{"compound": "chalcopyrite CdGeAs2", "space_group": "I-42d, No. 122", "system": "+3.6% shear strain between [001] and [110]", "method": "DFT (LDA)", "energy relative to the unstrained structure [meV per atom]": 4.098, "tangential stress [GPa]": 1.504}
{"compound": "orthorhombic GeTe2", "space_group": "Pbcn, No. 60", "system": "+2.25% shear strain between [100] and [001]", "method": "vdW-DF3-opt2", "energy relative to the unstrained structure [meV per atom]": 1.116, "tangential stress [GPa]": 0.502}
{"compound": "trigonal Al3P2As", "space_group": "P3m1, No. 156", "system": "-0.75% uniaxial strain along [1-100]", "method": "DFT-r2SCAN", "energy relative to the unstrained structure [meV per atom]": 0.492, "uniaxial stress (+ tensile, − compressive) [GPa]": -0.985}
{"compound": "β-cristobalite SiO2", "space_group": "I-42d, No. 122", "system": "+2% uniaxial strain along [110]", "method": "PET-MAD-S 1.6+D3(BJ) (machine-learned potential)", "energy relative to the unstrained structure [meV per atom]": 1.356, "uniaxial stress (+ tensile, − compressive) [GPa]": 1.230}
{"compound": "CsRbGeBr4", "space_group": "I4mm", "system": "+1% biaxial strain in the (110) plane", "method": "DFT-r2SCAN", "energy relative to the unstrained structure [meV per atom]": 0.698, "average in-plane stress (tensile positive) [GPa]": 0.291}
{"compound": "beta-WP2", "system": "-2% biaxial strain in the (001) plane", "method": "PET-OMAD-S (machine-learned potential)", "energy relative to the unstrained structure [meV per atom]": 13.92, "average in-plane stress (tensile positive) [GPa]": -7.819}
{"compound": "tetragonal SnSi6C", "space_group": "P-42m, No. 111", "system": "+1.2% biaxial strain in the (001) plane", "method": "MACE-MPA-0 (machine-learned potential)", "energy relative to the unstrained structure [meV per atom]": 1.609, "average in-plane stress (tensile positive) [GPa]": 1.146}
{"compound": "trigonal Sn2As2Te5", "space_group": "P-3m1, No. 164", "system": "+1% biaxial strain in the (0001) plane", "method": "DFT (LDA)", "energy relative to the unstrained structure [meV per atom]": 1.482, "average in-plane stress (tensile positive) [GPa]": 0.826}